Compound & Symmetry & System & Theory & Remark & Hole conductivity effective mass (directional harmonic mean) [m0] \\
\hline
IGZO & R3m & +1% uniaxial deformation along [11$\bar{2}$0] & PBE & doubtful & 0.978 \\